Calculated properties

Q: What does DFT (r2SCAN) give for Sr2Ta2O7 (Cmc21) (-1.5% uniaxial strain along [010])?
A: The first-shell O bond distance (max.) is 2.198 Å and the mean strain normal to the load axis is 0.197 %.

Q: What does HSE06+D3 give for C₁₈H₁₀Cl₂O₂S₂ (P1̄, No. 2) (at 1 gigapascals)?
A: The first-shell O bond distance (max.) is 1.224 Å and the ΔV/V_0 is -7.158 %.

Q: What does r2SCAN+D3(BJ) give for C₁₁H₆ClO₃P (P1̄, No. 2) (at 1.5 gigapascals)?
A: The first-shell O bond distance (max.) is 1.403 Å and the ΔV/V_0 is -8.890 %.

Task: estimate the hybrid DFT (HSE06) result for Cd₄OS₃ (Pmn2₁, No. 31).
Answer: first-shell O bond distance (max.) 2.228 Å

Task: estimate the r2SCAN+D3(BJ) result for C₂₀H₂₀F₆O₄PS₁₂ (P1̄, No. 2) (at 1.5 gigapascals).
Answer: first-shell O bond distance (max.) 1.439 Å and ΔV/V_0 -8.001 %

Q: What does DFT (r2SCAN) give for Sr₂TeSeV₄O₁₆ (C2/m, No. 12) (at 6 gigapascals)?
A: The first-shell O bond distance (max.) is 1.747 Å and the ΔV/V_0 is -11.81 %.

Q: What does HSE06+D3 give for C₇H₉NO₂S (P1, No. 1) (at 1 gigapascals)?
A: The first-shell O bond distance (max.) is 1.431 Å and the ΔV/V_0 is -6.409 %.

Q: What does DFT (r2SCAN) give for Ta₆O (C2/m, No. 12) (at 6 gigapascals)?
A: The first-shell O bond distance (max.) is 2.303 Å and the ΔV/V_0 is -2.573 %.

Q: What does r2SCAN+D3(BJ) give for C6H14N4O4Te2 (P-1) (at 2 GPa)?
A: The first-shell O bond distance (max.) is 1.441 Å and the ΔV/V_0 is -14.72 %.

Q: What does DFT (r2SCAN) give for Bi₃SbO₂S₄ (Cm, No. 8) (at 6 gigapascals)?
A: The first-shell O bond distance (max.) is 2.206 Å and the ΔV/V_0 is -14.68 %.

Task: estimate the DFT-PBEsol result for Cu2InAlO4 (P2/m) (at 3 GPa).
Answer: first-shell O bond distance (max.) 2.174 Å and ΔV/V_0 -1.939 %

Q: What does DFT (r2SCAN) give for CoIrSb₂O₈ (P1̄, No. 2) (-0.75% isotropic strain within the (010) plane)?
A: The first-shell O bond distance (max.) is 2.097 Å and the lattice strain Δd/d_0 of the (010) planes is 0.555 %.

Q: What does hybrid DFT (HSE06) give for KRuO₃ (P2₁/c, No. 14) (-0.5% isotropic strain within the (001) plane)?
A: The first-shell O bond distance (max.) is 2.030 Å.

Task: estimate the DFT (r2SCAN) result for Pb₂Hf₂ZrO₈ (C2/m, No. 12) (at 15 gigapascals).
Answer: first-shell O bond distance (max.) 2.324 Å and ΔV/V_0 -11.78 %

Task: estimate the HSE06+D3 result for C₂H₆N₁₀O₂ (P1̄, No. 2) (-2% isotropic strain within the (001) plane).
Answer: first-shell O bond distance (max.) 1.304 Å and lattice strain Δd/d_0 of the (001) planes 0.556 %

Task: estimate the hybrid DFT (HSE06) result for KO (Cmce) (+0.75% uniaxial strain along [100]).
Answer: first-shell O bond distance (max.) 1.493 Å and mean strain normal to the load axis -0.218 %